DFT results

* vacancy-containing Mo Σ9(221) GB (host atom missing from the site with large free volume): r²SCAN average segregation energy per defect -0.546 eV, grain boundary energy per unit area 3.61 J/m2, GB excess volume 0.847 Å
* Σ3(112) boundary in molybdenum with O occupying interstitial void 1 and S substituting for Mo at the compressed site: PET-MAD (a learned potential) average segregation energy per defect -1.69 eV, GB excess volume 1.60 Å
* phosphorus incorporated interstitially in an amorphous Ti0.50(Si,Ge)0.50 film contacting Si0.5Ge0.5 (site 1 of sample 23, with 1 titanium, 3 germanium and 4 silicon neighbors): PET-MAD (a learned potential, unrelaxed) ΔE_seg (bulk reference) 2.33 eV
* Cu Σ3(111) with substitutional S at one expanded GB site and a vacancy at one compressed GB site in a cell of 7 times the boundary area: r²SCAN average segregation energy per defect -0.302 eV, grain boundary energy per unit area 0.267 J/m2, GB excess volume 0.527 Å, RA product 0.4076 fΩ m²
* O–Si⁴⁺–O migration pathway of N around site 29 at the SiO2/Si(110) interface (model A, Si–O–Si = 143° and 157°, strain ε = -1.2%): PET-MAD (a learned potential) ΔEf referenced to the same atom in the Si crystal 3.11 eV, site energy difference (final site minus initial site) 0.636 eV
* As hopping along O-Si⁴⁺-O at a Si(111)/SiO2 interface, model D (around 29: Si-O-Si 153° and 148°): PET-MAD (a learned potential) ΔEf referenced to the same atom in the Si crystal 4.48 eV, site energy difference (final site minus initial site) -0.420 eV
* O adsorbed on monolayer Ru on Ir(111) under +8% strain: the mean of r2SCAN and BEEF-vdW energy of adsorption of oxygen at 1/4 ML surface coverage -3.40 eV, differential Ead of O (θ from 1/4 to 1/2 ML) -2.62 eV, work function change at 1/4 ML 0.26 eV, O–surface stretching frequency at 1/4 ML 396 cm-1, E(swapped) − E(unswapped) for the top two layers under oxygen 0.17 eV/atom
* (20-23) GB in ruthenium decorated with C in void 2, S in void 3 and another S in place of the tightly packed Ru atom: r²SCAN average segregation energy per defect -1.18 eV, grain boundary energy per unit area -0.113 J/m2, GB excess volume 1.21 Å, RA product 1.247 fΩ m²
* B jump along the O-Si⁴⁺-O unit at site 2, with Si-O-Si bond angles of 123° and 135°, in model B of the SiO2/Si(001) interface: PET-MAD (a learned potential) ΔEf referenced to the same atom in the Si crystal 1.92 eV, site energy difference (final site minus initial site) -0.0619 eV
* substitutional Sb on Si site 1 (3 Ge and 1 Si neighbors) in layer 5 of the a-Ti0.50(Si,Ge)0.50/Si0.5Ge0.5 interface (sample 16): r2SCAN (VASP, relaxed, spin orbit: False) ΔE_seg (bulk reference) -0.697 eV, ΦBn shift -0.996 eV, excess volume introduced by the dopant 9.65 Å³
* a Σ7 twist (0001) grain boundary in Ru with O in hole 1 and S for its roomy atom: r²SCAN average segregation energy per defect -1.67 eV, grain boundary energy per unit area -0.0224 J/m2, GB excess volume 0.476 Å, RA product 0.7035 fΩ m²
* Sn for Si in plane 2 (site 1, with 3 Ge and 1 Si as neighbours) at a contact of amorphous Ti0.50(Si,Ge)0.50 on Si0.5Ge0.5, wide sample 1: a tunnelling model on r2SCAN (VASP, relaxed) base-10 logarithm of the contact resistivity in Ω·cm² -8.85
* O adsorbed on monolayer Pt on Au(111) under -3% strain: BEEF-vdW (Quantum ESPRESSO) energy of adsorption of oxygen at 1/4 ML surface coverage -1.18 eV, differential Ead of O (θ from 1/4 to 1/2 ML) -0.471 eV, adsorption energy of oxygen on increasing the coverage from 1/2 to 1 ML 0.748 eV, work function change at 1/4 ML -0.12 eV, O–surface stretching frequency at 1/4 ML 431 cm-1
* O/Rh/Ir/Rh(111) at -3.5% strain: PET-MAD (a learned potential) energy of adsorption of oxygen at 1/4 ML surface coverage -2.69 eV, differential Ead of O (θ from 1/4 to 1/2 ML) -2.29 eV, adsorption energy of oxygen on increasing the coverage from 1/2 to 1 ML -0.782 eV, O–surface stretching frequency at 1/4 ML 532 cm-1
* Σ11(113) grain boundary in Rh with N at interstitial site 1 (2-fold supercell): PET-MAD (a learned potential) average segregation energy per defect -0.269 eV, grain boundary energy per unit area 0.251 J/m2, GB excess volume 0.332 Å
* insertion of SiCl(OH) into the H3Si–SiH3 bond: OrbMol (a learned potential, on PBE0 structures) barrier to insertion 102.31 kJ mol⁻¹, E(products) − E(reactants) -102.34 kJ mol⁻¹, singlet–triplet gap of the inserting species 275.18 kJ mol⁻¹
* C-decorated (10-13) grain boundary of Ru (interstitial site no. 1): PET-MAD (a learned potential) average segregation energy per defect -0.978 eV, grain boundary energy per unit area -0.0806 J/m2, GB excess volume 0.264 Å
* arsenic in place of germanium at site 3, coordinated to 1 Ti and 3 Si, inside the amorphous Ti0.50(Si,Ge)0.50 layer contacting the Si0.5Ge0.5 substrate (sample 7): r2SCAN (VASP, relaxed, k points: 4) ΔE_seg (bulk reference) -1.07 eV, ΦBn shift -0.0961 eV, excess volume introduced by the dopant -0.480 Å³
* O2 on an initially clean platinum (111) face: PET-MAD (a learned potential) barrier to O2 dissociation 0.00 eV, energy change on dissociative chemisorption of O2 -4.14 eV
* Si0.5Ge0.5 contacted by amorphous Ti0.50(Si,Ge)0.50 (wide sample 3) with the Si atom at site 3 of plane 5 (first neighbours: 1 Ge, 3 Si) replaced by B: r2SCAN (VASP, relaxed) ΔE_seg (bulk reference) -0.139 eV, ΦBn shift 0.381 eV, excess volume introduced by the dopant -11.8 Å³
* Ge jump along the O-Si⁴⁺-O unit around site 20 (Si-O-Si bond angles of 140° and 144°) in model D of the Si(110)-SiO2 interface at a strain of -5.0%: PET-MAD (a learned potential) site energy difference (final site minus initial site) -0.124 eV, migration energy 0.482 eV
* a (10-11) grain boundary in Ru with O in hole 2 and O for its tight atom: LDA (CP2K, on a learned potential's structure) RA product 0.9039 fΩ m²
* a (10-12) grain boundary in Ru with its tight atom taken out, in a 3-fold cell: LDA (SIESTA, unrelaxed, basis: double-ζ polarised) RA product 0.5828 fΩ m²
* P hop at Si(110)/SiO2 (interface model A, ε = +4.4%, path Ge→O→Si⁴⁺, Ge in place of Si³⁺, across bridge 19, θ(Si-O-Si) = 143°): PET-MAD (a learned potential) site energy difference (final site minus initial site) 1.00 eV, migration energy 1.59 eV
* O/Ni(111) at +4.8% strain: PET-MAD (a learned potential) energy of adsorption of oxygen at 1/4 ML surface coverage -3.79 eV, differential Ead of O (θ from 1/4 to 1/2 ML) -3.07 eV, adsorption energy of oxygen on increasing the coverage from 1/2 to 1 ML -1.55 eV, O–surface stretching frequency at 1/4 ML 486 cm-1
* Mo Σ5(310) GB with interstitial O (site 3) and with C and O substituting for Mo at the large- and small-volume sites, respectively: LDA (CP2K, unrelaxed, minimal basis) RA product 1.084 fΩ m²
* O–Si⁴⁺–O migration pathway of Xe around site 5 at the SiO2/Si(111) interface (model A, Si–O–Si = 124° and 117°, strain ε = -2.4%): PET-MAD (a learned potential) ΔEf referenced to the same atom in the Si crystal -7.11 eV, site energy difference (final site minus initial site) 0.0916 eV
* Si-site Sb at the junction of amorphous Ti0.50Si0.50 with Si (sample no. 10, layer 1, site no. 2, local environment: 2 Ti, 2 Si): HSE06+SOC ΔE_seg (bulk reference) -1.40 eV, ΦBn shift -0.114 eV
* O–Si⁴⁺–O hop of Sb around site 105 (∠Si–O–Si = 144° and 167°) in a-SiO2 with one VO: HSE06 ΔEf referenced to the same atom in the Si crystal 3.44 eV, site energy difference (final site minus initial site) -0.628 eV
* Se_i in the a-Ti0.50Si0.50 layer of a contact to Si (site 1, coordination 1 Ti + 6 Si, wide sample #7): PET-MAD (a learned potential, unrelaxed) ΔE_seg (bulk reference) 2.24 eV
* S migration along O-Si⁴⁺-O at the Si(001)/SiO2 interface under +5.0% strain (model B, around site 21, Si-O-Si angles 150° and 141°): PET-MAD (a learned potential) site energy difference (final site minus initial site) -0.551 eV, migration energy 1.35 eV
* O hopping along Si³⁺-AlH(for O)-Ge(for Si³⁺) at a Si(110)/SiO2 interface, model D (across 13: Si-O-Si 137°): PET-MAD (a learned potential) ΔEf referenced to the same atom in the Si crystal -2.28 eV, site energy difference (final site minus initial site) 1.56 eV